Simulation summary

[r²SCAN] PbF2 [Fm-3m, cubic]: density ρ = 7.84 g/cm3, E_hull (compound itself excluded from the hull) = -196 meV atom⁻¹, atomization energy per atom = 4.08 eV per atom; vs experiment: density = 7.75 g/cm³ (cubic); PbF2 (PbCl2 type, Pnma): cohesive energy = 244.2 kcal/mol
[GGA-PBEsol] PdTl [P6/mmm]: electrical resistivity of a square nanowire 8 nm wide at 300 K = 12.8 μΩ-cm
[r²SCAN] Th3Si2 [P4/mbm, tetragonal]: density ρ = 9.71 g/cm3, E_hull (compound itself excluded from the hull) = -53 meV atom⁻¹, atomization energy per atom = 6.11 eV per atom, electronic density of states at the Fermi level N(E_F) = 0.81 per eV per atom; vs experiment: density = 9.75 g/cm³ (tetragonal, theoretical (X-ray) density)
[rev-vdW-DF2] BiLuTe [P4/nmm, tetragonal]: total magnetic moment per atom = 0.00 μB/atom
[r²SCAN] Nb2RhAg3S6 [R-3m, rhombohedral]: formation energy = -0.77 eV per atom
[GGA-PBEsol] Li3MgSi2 [R3m]: logarithmic average phonon frequency ω_log = 20.9 meV, λ⟨ω²⟩ = 215 meV²
[r²SCAN+rVV10] RbC4H [R-3m, rhombohedral]: density ρ = 2.26 g/cm3, E_hull (compound itself excluded from the hull) = 70 meV atom⁻¹, atomization energy per atom = 5.71 eV per atom, electronic density of states at the Fermi level N(E_F) = 0.16 per eV per atom
[r²SCAN+rVV10] Bi2K4Rb [R-3m, rhombohedral]: cell volume per atom = 44.2 Å3/atom
[r²SCAN] CsLaSe6 [P4/nbm]: formation energy = -1.00 eV per atom
[HSE] WMg2SrN4 [I-42m, tetragonal]: theoretical direct gap E_g^dir = 4.10 eV
[HSE06 with spin-orbit coupling] YHI [R-3m, rhombohedral]: HSE06+SOC band gap = 0.00 eV
[Boltzmann equation in PET-MAD, on a structure that the potential relaxed and DFT didn't, with Cs's mass set to 39.1] TaCsB2O6 [R-3m, rhombohedral], temperature: 300, mass of: Cs, mass: 39.1: off-diagonal share of the phonon thermal conductivity at 300 K (BTE, machine-learned force field, mass of one atomic species changed) = 22 %, MLP-BTE ratio of four-phonon to total scattering for heat-conducting modes at T = 300 K, with the mass of one atomic species altered = 26 %, phonon mean free path at 50% cumulative lattice thermal conductivity at 300 K (BTE, machine-learning potential, one element's mass changed) = 2.5 nm
[HSE] Er3CuSiS7 [P63] (remark: 4f levels left out): theoretical E_g = 2.85 eV
[r²SCAN+rVV10] Zr2SrN3 [P-3m1, trigonal]: formation energy = -1.78 eV per atom
[r²SCAN with independent particles and HSE06's gap] GaSbO4 [Cmmm], gap: HSE06, wavelength: 589, thickness: 500: ε_∞ (IPA) = 3.76
[r²SCAN] CuAl2-type NiZr2: r2SCAN square-wire resistivity ρ (w = 8 nm, T = 300 K) = 92.3 μΩ-cm
[r²SCAN] Sc2Mo3O12 [Ia-3d] (remark: without LO-TO splitting): highest optical phonon frequency at Γ = 981 cm⁻¹
[r²SCAN] PtThGe [P63mc, hexagonal]: total magnetic moment per atom = 0.00 μB/atom
[the Bethe-Salpeter equation (on r²SCAN's bands)] β-B2O3, gap: G0W0: S_1 exciton binding energy (BSE) = 1.327 eV, energy difference ΔE between the first non-dark singlet state and the lowest singlet state = 20 meV, energy of the lowest singlet exciton relative to the lowest triplet = 316.8 meV
[r²SCAN] VLiB4 [P6/mmm, hexagonal]: cell volume per atom = 8.4 Å3/atom
[Boltzmann equation in PET-MAD, on a structure that the potential relaxed and DFT didn't] AgTaB2O6 [R-3, rhombohedral], temperature: 300: directionally averaged lattice contribution to the thermal conductivity at 300 K (MLFF + BTE) = 3.67 W/mK, lattice contribution to the thermal conductivity at 300 K, maximum over all directions (Boltzmann transport, machine-learnt potential) = 4.47 W/mK, min. principal κ_L (300 K, BTE, MLIP) = 2.07 W/mK, highest-to-lowest directional ratio of lattice thermal conductivity κ_l at 300 K obtained by solving the BTE with a machine learning potential (MLP) = 2.16, average lattice thermal conductivity without isotope scattering at 300 K from the Boltzmann transport equation with a machine-learned interatomic potential = 3.70 W/mK, mean frequency-normalised phonon linewidth at 300 K from MLIP-based Boltzmann transport = 2.2 %
[HSE] InNdS2 [Fd-3m, cubic] (remark: 4f levels left out): theoretical E_g = 1.21 eV
[HSE] HgAgSI [Pmma, orthorhombic]: theoretical E_g = 2.35 eV
[r²SCAN] AuMgLi2 [F-43m, cubic]: formation energy = -0.44 eV per atom
[r²SCAN+rVV10] monoclinic CuF2: compression modulus = 90 GPa
[HSE] ErRbO2 [R-3m, rhombohedral] (remark: 4f levels left out): theoretical E_g = 5.12 eV
[HSE] Li2MgSiTe4 [I-42m]: theoretical E_g = 2.28 eV
[r²SCAN] beta-brass (CuZn) [Pm-3m]: density ρ = 8.61 g/cm3, E_hull (compound itself excluded from the hull) = 2 meV atom⁻¹, atomization energy per atom = 2.79 eV per atom, electronic density of states at the Fermi level N(E_F) = 0.23 per eV per atom; vs experiment: density = 8.32 g/cm³ (zhanghengite, calculated from X-ray cell)
[phonons alone in PBEsol, at 300 K] GaAgSr2I [R3m, rhombohedral]: electron λ_mfp(300 K) = 5.8 nm
[r²SCAN+rVV10] Bi5Ac3Li [P63/mcm, hexagonal]: density ρ = 9.86 g/cm3, atomization energy per atom = 3.74 eV per atom, electronic density of states at the Fermi level N(E_F) = 0.622 per eV per atom
[r²SCAN] GdNiGeH2 [P63/mmc]: highest zone-centre vibrational wavenumber excluding the longitudinal-optical (LO) shift = 1469 cm⁻¹, lowest optic-mode frequency ω_opt,min = 96 cm⁻¹, in-phase vibration frequency of H and its periodic replicas = 1046 cm⁻¹
[r²SCAN] Ba4KB3P6 [Im-3m, cubic]: cell volume per atom = 30.6 Å3/atom